InTeS2 in R-3m, (01-15) surface
functional: r2SCAN+rVV10
WF: 5.10 eV

(10-10) Hf2NZr surface in P63/mmc, No. 194
functional: DFT-r2SCAN
WF: 3.69 eV

Y3NiGe2 in Pnma, (001) surface
functional: r2SCAN+rVV10
WF: 3.56 eV

Ba3BiO in Pm-3m, (110) surface
functional: DFT-r2SCAN
WF: 2.47 eV

(1 1 2) Au3In4La surface in P4/mmm, No. 123
functional: r2SCAN+rVV10
WF: 4.16 eV

(1 0 3) BaGe2Zn2 surface in I4/mmm, No. 139
functional: DFT-r2SCAN
WF: 3.57 eV

(10-11) BCo3GdZn surface in P6/mmm, No. 191
functional: DFT-r2SCAN
WF: 3.80 eV

(10-12) N3SiTi4 surface in P63/mmc, No. 194
functional: DFT-r2SCAN
WF: 3.37 eV